Ba2Bi2S5 (C2/m, No. 12); r2SCAN-L; theoretical maximum bandgap in the neighbourhood of the Fermi energy 1.634 eV; theoretical highest occupied to lowest unoccupied eigenvalue gap 1.634 eV
CsTe4 (P21/c, No. 14), neutral tellurium self-interstitial (Te(i)), 40-atom cell; HSE06 hybrid DFT; theoretical maximum bandgap in the neighbourhood of the Fermi energy 0.989 eV; theoretical highest occupied to lowest unoccupied eigenvalue gap 0.989 eV
PdNi3N (C2/m), neutral Ni vacancy (site 2 of 3), 30-atom cell; N12; mean density of states in a window of roughly ±0.4 eV centred on E_F 1.191 states/eV per atom
HgP2 (Pna21, No. 33); SevenNet-l3i5 (machine-learned potential); volume 24.0 Å³/atom
Ti4AuZnC2 (P-6m2, No. 187), (11-20)-oriented surface, 7.6 Å film; r2SCAN meta-GGA; ⟨d_NN⟩ 2.194 Å; vertical distance between the film's topmost and bottommost nuclei 6.548 Å; minimum interatomic distance 1.999 Å
Nb4Cu8Al3Ga (I4/mmm, No. 139); DFT (PBEsol); E_form -0.11 eV/atom
Fe3Co4Ga (P4/mmm); DFT (PBEsol); mean density of states in a window of roughly ±0.4 eV centred on E_F 0.680 states/eV per atom; electron spin polarization in an energy window around E_F -45.78 %; largest local magnetic moment (spin contribution) 2.801 Bohr magnetons
tetragonal zircon BiVO4, ruthenium-for-bismuth substitution (Ru(Bi)), 1 in 6; B1WC; theoretical maximum bandgap in the neighbourhood of the Fermi energy 2.378 eV; theoretical highest occupied to lowest unoccupied eigenvalue gap 2.378 eV; total magnetization of the cell 5 Bohr magnetons; largest local magnetic moment (spin contribution) 3.891 Bohr magnetons
Y2Pt3CuGa4 (C222, No. 21); DFT (PBEsol); a-axis lattice constant 5.774 Å; unit-cell parameter b 5.788 Å; unit cell dimension c 10.63 Å
RuNi2Cu (R3m, No. 160), (11-20)-oriented surface, 5.1 Å film; PBEsol+DMFT; largest lasting magnetic moment of any d shell in the paramagnetic regime 0.615 Bohr magnetons; max. instantaneous d moment 1.683 Bohr magnetons; QP mass enhancement 2.180
MgPbSnSe3 (P3m1), neutral Mg-on-Sn antisite, 54-atom cell; HSE06 hybrid DFT; theoretical maximum bandgap in the neighbourhood of the Fermi energy 0.877 eV; theoretical highest occupied to lowest unoccupied eigenvalue gap 0.877 eV
Ti2RhPtCu2Al2 (P-4m2), neutral Cu vacancy (site 2 of 2), 32-atom cell; vdW-DF-cx; mean density of states in a window of roughly ±0.4 eV centred on E_F 0.609 states/eV per atom